{"compound": "D03 Cu3Al", "system": "at 5 GPa", "method": "DFT-PBEsol", "density of states within about 0.2 eV of the Fermi level [states/eV per atom]": 0.264, "mean Fermi velocity [10⁵ m/s]": 11.75, "Drude plasma energy (mean over directions) [eV]": 9.244, "resistivity times mean free path, ρλ (mean over directions) [10⁻¹⁶ Ω m²]": 6.931}
{"compound": "rocksalt hafnium monocarbide", "space_group": "Fm-3m", "system": "at 16 GPa", "method": "DFT (r2SCAN)", "density of states within about 0.2 eV of the Fermi level [states/eV per atom]": 0.122, "Drude plasma energy (mean over directions) [eV]": 3.693, "resistivity times mean free path, ρλ (mean over directions) [10⁻¹⁶ Ω m²]": 27.35}